Simulation summary

Crystal  System  Method  Remark  Nuclear quadrupole interaction constant C_Q(¹¹⁵In) [MHz]  Asymmetry parameter of the nuclear quadrupole interaction
low-density non-crystalline InGaZnO₄ (mass density 5.24 g/cm³)  In atom (bonded to 6 O; 3.08 Å from the defect) at interstitial H (charge -1; as H on metal; nearest metals Zn at 1.6 Å, Zn at 1.7 Å, Ga at 2.7 Å, Zn at 3.1 Å and In at 3.1 Å)  r2SCAN  such values missed their lab check, which had only other elements; a learned potential made the glass; usually not the lowest form at this charge  103  0.46